Compound & Case & Functional & Remark & Result \\
\hline
zinc-doped GaP (F-43m) with a dopant concentration of 7.7×10²⁰ atoms/cm³ (3.12% of the gallium replaced) & periodic array of neutral dopants, at the undoped r2SCAN lattice, no spin-orbit coupling & HSE06 on r²SCAN geometries & not checked against measurements & E$_{VBM}$ − E$_{F}$ (pristine host, rigid bands, equal hole concentration) 0.219 eV; Fermi-level density of states N(E$_{F}$) for the same number of holes in rigid host bands 5.4e+21 per eV per cm³ \\
SiGe (F-43m) with Zn on 3.12% of the Si sites (7.3×10²⁰ cm⁻³) & ordered alloy, periodic array of neutral dopants, at the undoped r2SCAN lattice, no spin-orbit coupling & TASK on r²SCAN geometries & not checked against measurements & Fermi level position below the valence band maximum of the undoped host at the same hole concentration with a jellium background 0.498 eV \\
B-substituted 3C-SiC (F-43m, 1.56% of the Si sublattice, dopant concentration 7.6×10²⁰ cm⁻³) & periodic array of neutral dopants, at the undoped r2SCAN lattice, no spin-orbit coupling & LAK on r²SCAN geometries & not checked against measurements & E$_{VBM}$ − E$_{F}$ (pristine host, rigid bands, equal hole concentration) 0.099 eV; Fermi-level density of states N(E$_{F}$) for the same number of holes in rigid host bands 1.1e+22 per eV per cm³ \\
GaSb (F-43m) at 6.25% Ge occupancy of the Sb site (1.1×10²¹ Ge atoms per cm³) & periodic array of neutral dopants, at the undoped r2SCAN+rVV10 lattice, no spin-orbit coupling & LAK on r²SCAN geometries & not checked against measurements & E$_{VBM}$ − E$_{F}$ (pristine host, rigid bands, equal hole concentration) 0.388 eV; Fermi-level density of states N(E$_{F}$) for the same number of holes in rigid host bands 4.7e+21 per eV per cm³ \\
Ta-substituted 2H-MoTe$_{2}$ (P63/mmc, 2% of Mo replaced, N_Ta = 2.6×10²⁰ cm⁻³) & bulk layered crystal, periodic array of neutral dopants, at the undoped r2SCAN+rVV10 lattice, no spin-orbit coupling & TASK on r²SCAN+rVV10 geometries & not checked against measurements; the sampled k-points may miss some valleys & Fermi level position below the valence band maximum 0.074 eV; depth of E$_{F}$ below the CB edge 1.138 eV \\
magnesium-doped InSb (F-43m) with a dopant concentration of 4.5×10²⁰ atoms/cm³ (3.12% of the indium replaced) & periodic array of neutral dopants, at the undoped r2SCAN+rVV10 lattice, no spin-orbit coupling & LAK on r²SCAN geometries & not checked against measurements & Fermi level position below the valence band maximum of the undoped host at the same hole concentration with a jellium background 0.198 eV \\
InAs (F-43m) with Ca on 6.25% of the In sites (1.1×10²¹ cm⁻³) & periodic array of neutral dopants, at the undoped r2SCAN+rVV10 lattice, no spin-orbit coupling & HSE06 on r²SCAN geometries & not checked against measurements & Fermi level position below the valence band maximum of the undoped host at the same hole concentration with a jellium background 0.299 eV \\
germanium-doped GaSb (F-43m) with a dopant concentration of 5.5×10²⁰ atoms/cm³ (3.12% of the antimony replaced) & periodic array of neutral dopants, at the undoped r2SCAN+rVV10 lattice, no spin-orbit coupling & LAK on r²SCAN geometries & not checked against measurements & Fermi level position below the valence band maximum 0.252 eV; depth of E$_{F}$ below the CB edge 0.975 eV \\
carbon-doped BAs (F-43m) with a dopant concentration of 5.7×10²⁰ atoms/cm³ (1.56% of the arsenic replaced) & periodic array of neutral dopants, at the undoped r2SCAN lattice, no spin-orbit coupling & HSE06 on r²SCAN geometries & not checked against measurements & Fermi level position below the valence band maximum 0.248 eV; depth of E$_{F}$ below the CB edge 2.045 eV \\
tin-doped GaSb (F-43m) with a dopant concentration of 5.5×10²⁰ atoms/cm³ (3.12% of the antimony replaced) & periodic array of neutral dopants, at the undoped r2SCAN+rVV10 lattice, no spin-orbit coupling & LAK on r²SCAN geometries & not checked against measurements & Fermi level position below the valence band maximum 0.247 eV; depth of E$_{F}$ below the CB edge 0.976 eV \\
GaP (F-43m) at 6.25% Si occupancy of the P site (1.5×10²¹ Si atoms per cm³) & periodic array of neutral dopants, at the undoped r2SCAN lattice, no spin-orbit coupling & HSE06 on r²SCAN geometries & not checked against measurements & Fermi level position below the valence band maximum 0.288 eV; depth of E$_{F}$ below the CB edge 2.321 eV \\
nitrogen-doped ZnTe (F-43m) with a dopant concentration of 5.6×10²⁰ atoms/cm³ (3.12% of the tellurium replaced) & periodic array of neutral dopants, at the undoped r2SCAN+rVV10 lattice, no spin-orbit coupling & r²SCAN & not checked against measurements & Fermi level position below the valence band maximum 0.139 eV; depth of E$_{F}$ below the CB edge 1.552 eV \\